Computed values

We ran transition-state theory on CCSD(T)//PBE0-D3(BJ) on the gas-phase reaction B(nBu)Cl2 → BHCl2 + C4H8 (C4H8: 1-butene) (remark: not checked against measurements) and found that its log10 of the HPL rate constant k∞ in s⁻¹ at 200 °C is -5.0, its log10 of the HPL rate constant k∞ in s⁻¹ at 300 °C is -1.9 and its log10 of the HPL rate constant k∞ in s⁻¹ at 400 °C is 0.3.
We ran transition-state theory on CCSD(T)//PBE0-D3(BJ) on the gas-phase reaction GaH2(SH) → GaH + H2S (remark: not checked against measurements) and found that its log10 of the HPL rate constant k∞ in s⁻¹ at 200 °C is -11.7, its log10 of the HPL rate constant k∞ in s⁻¹ at 300 °C is -7.2 and its log10 of the HPL rate constant k∞ in s⁻¹ at 400 °C is -4.0.
When the gas-phase reaction BiH2(NEtMe) → BiH + HNEtMe is calculated with transition-state theory on CCSD(T)//PBE0-D3(BJ) (remark: not checked against measurements; the products need a change of spin), the log10 of the HPL rate constant k∞ in s⁻¹ at 200 °C is -1.4, the log10 of the HPL rate constant k∞ in s⁻¹ at 300 °C is 1.2 and the log10 of the HPL rate constant k∞ in s⁻¹ at 400 °C is 3.0.
We ran transition-state theory on PBE0-D3(BJ) on the gas-phase reaction BH2(OH) → BH + H2O (remark: not checked against measurements; the saddle lies below the separated products) and found that its log10 of the HPL rate constant k∞ in s⁻¹ at 200 °C is -38.8, its log10 of the HPL rate constant k∞ in s⁻¹ at 300 °C is -29.0 and its log10 of the HPL rate constant k∞ in s⁻¹ at 400 °C is -22.5.
We ran transition-state theory on r2SCAN-D4//PBE0-D3(BJ) on the gas-phase reaction PH2(vinyl) → PH3 + C2H2 (remark: not checked against measurements) and found that its log10 of the HPL rate constant k∞ in s⁻¹ at 200 °C is -21.0, its log10 of the HPL rate constant k∞ in s⁻¹ at 300 °C is -15.0 and its log10 of the HPL rate constant k∞ in s⁻¹ at 400 °C is -10.8.
We ran transition-state theory on ωB97M-V//PBE0-D3(BJ) on the gas-phase reaction Al(OMe)3 → AlH(OMe)2 + HCHO (remark: not checked against measurements; the saddle lies below the separated products) and found that its log10 of the HPL rate constant k∞ in s⁻¹ at 200 °C is -8.3, its log10 of the HPL rate constant k∞ in s⁻¹ at 300 °C is -4.4 and its log10 of the HPL rate constant k∞ in s⁻¹ at 400 °C is -1.7.
We ran transition-state theory on CCSD(T)//PBE0-D3(BJ) on the gas-phase reaction SiF3(NiPr2) → SiF3(NHiPr) + propene (remark: not checked against measurements) and found that its log10 of the HPL rate constant k∞ in s⁻¹ at 200 °C is -19.2, its log10 of the HPL rate constant k∞ in s⁻¹ at 300 °C is -13.4 and its log10 of the HPL rate constant k∞ in s⁻¹ at 400 °C is -9.4.
When the gas-phase reaction Hf(NHEt)(NMe2)3 → Hf(NH2)(NMe2)3 + C2H4 is calculated with transition-state theory on CCSD(T)//PBE0-D3(BJ) (remark: not checked against measurements), the log10 of the HPL rate constant k∞ in s⁻¹ at 200 °C is -17.6, the log10 of the HPL rate constant k∞ in s⁻¹ at 300 °C is -12.2 and the log10 of the HPL rate constant k∞ in s⁻¹ at 400 °C is -8.4.
When the gas-phase reaction SiH4 → SiH2 + H2 is calculated with transition-state theory on r2SCAN-D4//PBE0-D3(BJ) (remark: not checked against measurements; the saddle lies below the separated products), the log10 of the HPL rate constant k∞ in s⁻¹ at 200 °C is -10.7, the log10 of the HPL rate constant k∞ in s⁻¹ at 300 °C is -5.7 and the log10 of the HPL rate constant k∞ in s⁻¹ at 400 °C is -2.7.
We ran transition-state theory on ωB97M(2)//PBE0-D3(BJ) on the gas-phase reaction SnCl3(NHEt) → SnCl3(NH2) + C2H4 (remark: not checked against measurements) and found that its log10 of the HPL rate constant k∞ in s⁻¹ at 200 °C is -18.8, its log10 of the HPL rate constant k∞ in s⁻¹ at 300 °C is -13.2 and its log10 of the HPL rate constant k∞ in s⁻¹ at 400 °C is -9.2.
When the gas-phase reaction Li(OEt) → Li(OH) + C2H4 is calculated with transition-state theory on r2SCAN-D4//PBE0-D3(BJ) (remark: not checked against measurements), the log10 of the HPL rate constant k∞ in s⁻¹ at 200 °C is -12.7, the log10 of the HPL rate constant k∞ in s⁻¹ at 300 °C is -8.1 and the log10 of the HPL rate constant k∞ in s⁻¹ at 400 °C is -4.9.
We ran transition-state theory on CCSD(T)//PBE0-D3(BJ) on the gas-phase reaction Bi(OEt)3 → BiH(OEt)2 + MeCHO (remark: not checked against measurements) and found that its log10 of the HPL rate constant k∞ in s⁻¹ at 200 °C is -5.2, its log10 of the HPL rate constant k∞ in s⁻¹ at 300 °C is -2.0 and its log10 of the HPL rate constant k∞ in s⁻¹ at 400 °C is 0.2.
When the gas-phase reaction SnH3(nPr) → SnH4 + propene is calculated with transition-state theory on CCSD(T)//PBE0-D3(BJ) (remark: not checked against measurements), the log10 of the HPL rate constant k∞ in s⁻¹ at 200 °C is -23.9, the log10 of the HPL rate constant k∞ in s⁻¹ at 300 °C is -17.3 and the log10 of the HPL rate constant k∞ in s⁻¹ at 400 °C is -12.7.
We ran transition-state theory on PBE0-D3(BJ) on the gas-phase reaction BiH2(NEtMe) → BiH3 + MeN=CHMe (remark: not checked against measurements) and found that its log10 of the HPL rate constant k∞ in s⁻¹ at 200 °C is -13.2, its log10 of the HPL rate constant k∞ in s⁻¹ at 300 °C is -8.6 and its log10 of the HPL rate constant k∞ in s⁻¹ at 400 °C is -5.3.
When the gas-phase reaction TeH(OEt) → TeH2 + MeCHO is calculated with transition-state theory on PBE0-D3(BJ) (remark: not checked against measurements), the log10 of the HPL rate constant k∞ in s⁻¹ at 200 °C is -13.4, the log10 of the HPL rate constant k∞ in s⁻¹ at 300 °C is -8.7 and the log10 of the HPL rate constant k∞ in s⁻¹ at 400 °C is -5.4.
When the gas-phase reaction Ca(OtBu)2 → Ca(OH)(OtBu) + Me2C=CH2 is calculated with transition-state theory on r2SCAN-D4//PBE0-D3(BJ) (remark: not checked against measurements), the log10 of the HPL rate constant k∞ in s⁻¹ at 200 °C is -15.0, the log10 of the HPL rate constant k∞ in s⁻¹ at 300 °C is -10.0 and the log10 of the HPL rate constant k∞ in s⁻¹ at 400 °C is -6.5.